Crystal	System	Functional	Remark	(+1/-1) charge transition level below the CBM [eV]
F_O defect in amorphous InGaZnO₄	site: O, original bonds: O–Ga 1.89 Å, O–Ga 1.89 Å, O–In 2.20 Å	HSE	a learned potential made the glass; not checked against measurements; one site in one model	-0.68